Calculated properties

Within PBE, W3MoO12 (P4) (-3% biaxial strain in the (001) plane) is found to have a unit-cell edge length a of 5.132 Å, a density of 6.373 g cm⁻³, an average distance from each atom to its closest neighbor of 1.813 Å and a largest W–ligand distance in the first coordination shell of 1.899 Å.
Mo2As2O (R-3m) (-1.5% uniaxial strain along [0001]) was studied in PET-MAD-S 1.6 (machine-learned potential), where its elastic strain energy equals 2.547 meV per atom and its axial stress under uniaxial loading (tensile positive) equals -2.817 GPa.
HfTaC2 (P4/mmm) (at 10 GPa) was studied in r2SCAN, where its average volume per atom equals 11.3 A^3/atom.
Pb4SnSe3Te2 (Cm) was studied in GFN1-xTB (tight binding), where its lowest ω_opt(Γ) (< 0 if imaginary) equals 18.48 cm⁻¹.
Within PBEsol, a two-dimensional (2D) nanosheet of ReMoS3Se (uniaxial strain of +1.5% parallel to the shortest primitive vector, no Poisson relaxation) is found to have a DOS within ~0.2 eV of E_F of 0.517 states/eV per atom, an elastic strain energy of 2.074 meV per atom and a uniaxial stress as force per unit width (positive for tension) of 1.492 N/m.
ordered AlP0.5As0.5 (P3m1) (under uniaxial strain of -3% in the [0001] direction) was studied in PBEsol, where its unit-cell edge length a equals 3.960 Å, its unit-cell edge length c equals 6.266 Å, its density equals 3.119 g cm⁻³, its average distance from each atom to its closest neighbor equals 2.376 Å, its min. Al–1NN distance equals 2.346 Å and its largest Al–ligand distance in the first coordination shell equals 2.429 Å.
A7 Sb (6 GPa) was studied in PBEsol (remark: doubtful), where its DOS within ~0.2 eV of E_F equals 0.151 states/eV per atom.
SnZnO2 (P4mm) (6 GPa) was studied in rev-vdW-DF2, where its dilatation ΔV/V equals -16.13 %.
ZnHg2MgS4 (P3m1) was studied in PBEsol, where its calculated direct gap E_g,dir equals 0.231 eV.
Within r2SCAN, hcp Sc is found to have a lowest ω_opt(Γ) (< 0 if imaginary) of 128.3 cm⁻¹.
scheelite WCaO4 (-2% isotropic strain within the (001) plane) was studied in TASK, where its calculated energy gap equals 4.94 eV.
Mg2GeSiO6 (R3) (+0.5% biaxial strain in the (0001) plane) was studied in r2SCAN, where its m_e* equals 0.41 mₑ.